{"formula": "tetragonal TaFe2C", "sg": "I4/mmm", "xc": "r2SCAN", "net magnetic moment [μB/atom]": 1.27}
{"formula": "monoclinic NiTi6N7", "sg": "C2/m", "xc": "r2SCAN", "net magnetic moment [μB/atom]": 0.00}
{"formula": "rhombohedral Bi2IrVTe6", "sg": "R-3m", "xc": "r2SCAN+rVV10", "net magnetic moment [μB/atom]": 0.29}
{"formula": "Ta12W12Os5Au3", "sg": "Im-3", "xc": "r2SCAN", "net magnetic moment [μB/atom]": 0.00}
{"formula": "orthorhombic GaSnSbSe5", "sg": "Pnma", "xc": "r2SCAN+rVV10", "net magnetic moment [μB/atom]": 0.00}
{"formula": "Au2Ga3Al", "sg": "P4/mmm", "xc": "r2SCAN", "net magnetic moment [μB/atom]": 0.00}
{"formula": "hexagonal Re3OsN", "sg": "P-6m2", "xc": "r2SCAN", "net magnetic moment [μB/atom]": 0.00}
{"formula": "YAl2O3N", "sg": "Cmcm", "xc": "r2SCAN", "net magnetic moment [μB/atom]": 0.00}
{"formula": "hexagonal YNiZn4", "sg": "P-6m2", "xc": "r2SCAN", "net magnetic moment [μB/atom]": 0.00}
{"formula": "triclinic arsenic monofluoride (AsF)", "sg": "P-1", "xc": "r2SCAN+rVV10", "net magnetic moment [μB/atom]": 0.00}
{"formula": "triclinic C28H2O10N28S4", "sg": "P-1", "xc": "HSE06+D3", "net magnetic moment [μB/atom]": 0.00}
{"formula": "tetragonal RbAgFeF6", "sg": "P-421m", "xc": "r2SCAN+U", "net magnetic moment [μB/atom]": 0.00}